First-principles data

SOGGA run on hafnium lead carbide MAX phase finished: calculated VBM–CBM gap = 0.00 eV
DFT (r2SCAN) run on rhombohedral Ga2Al2NSb3 in R3m finished: calculated VBM–CBM gap = 0.00 eV
PET-OMAD-S (machine-learned potential) run on rhombohedral Ca2SSe in R-3m, -0.75% (0001) biaxial strain finished: atomic volume = 23.5 A^3/atom
rev-vdW-DF2 run on tetragonal Ca2AgIn in P4/mmm finished: density of states N(E) averaged over approximately EF ± 0.2 eV = 0.637 states/eV per atom